Simulation summary

Compound & Symmetry & Method & Result \\
\hline
Hf2ZrNiCu2Ga3 & #38 & r²SCAN & enthalpy of formation -0.54 eV/atom \\
CaAg2MnBr6 & R-3 & r2SCAN+U+rVV10 shifted to the HSE06 gap & photon energy at which the direct absorption coefficient reaches 1 μm⁻¹ 4.56 eV; calculated absorption onset relative to the band gap 0.52 eV; photon energy at which the direct absorption coefficient reaches 10 μm⁻¹ 5.17 eV; coefficient of direct absorption for 589 nm light 0.00 per μm; limiting efficiency of a 0.5-micrometre-thick solar cell based on the direct absorption spectrum 0.0 % \\
KLuGe2O6 & C2/c & r2SCAN shifted to the HSE06 gap & photon energy at which the direct absorption coefficient reaches 1 μm⁻¹ 5.64 eV; calculated absorption onset relative to the band gap 0.27 eV; photon energy at which the direct absorption coefficient reaches 10 μm⁻¹ 6.55 eV; coefficient of direct absorption for 589 nm light 0.00 per μm; limiting efficiency of a 0.5-micrometre-thick solar cell based on the direct absorption spectrum 0.0 % \\
C8H20Cl2N2O3Pt & #2 & r2SCAN+rVV10 & volume 8.9 A^3/atom \\
Mn6SiB2 & #71 & r²SCAN & Mn 3d contribution to N(E_F) in states per eV per Mn atom 0.55; Si 3p contribution to N(E_F) in states per eV per Si atom 0.20; B 2p contribution to N(E_F) in states per eV per B atom 0.077 \\
Na2AmO2(BO3) & #63 & r²SCAN & total magnetic moment per atom 0.00 μB per atom \\
Hf4GaAl & P4/mcc & r²SCAN & 450 nm reflectance 48 %; 550 nm reflectance 43 %; 633 nm reflectance 44 %; 650 nm reflectance 45 % \\
YZn6Ga2 & P4/mmm & r²SCAN & ε_1 at 633 nm -14; imaginary dielectric function ε_2(633 nm) 27 \\
VFePd6 & #123 & r²SCAN & total magnetic moment per atom 0.74 μB per atom \\
YZrPSe & #160 & r²SCAN & Bader partial charge averaged over Y sites 1.64 e; Bader partial charge averaged over Zr sites 1.73 e; Bader partial charge averaged over P sites -2.00 e; Bader partial charge averaged over Se sites -1.37 e \\
NaTlHgF6 & #102 & r²SCAN & occupation n_2p per F atom 5.7; VBM-referenced center of mass of the occupied F 2p partial DOS -2.13 eV \\
La2Ni4GaP3 & #115 & r²SCAN & bulk modulus 135 GPa \\